compound, case, functional, remark, transition level above valence band of Ge (+1/0) [eV], transition level above valence band of Ge (0/-1) [eV]
regular Ge-Ge bond with added H near the interface of GeO2 on Ge(001), 1.1 Å on the germanium side of interface no. 1, HISS, one site in one model; a metastable level in HSE06; the passivant doesn't stay bonded at the defect; the defect moves or rebonds away from this site; includes a wider rearrangement of the stack; the same calculation in HSE06 missed its lab check, 0.57, 0.26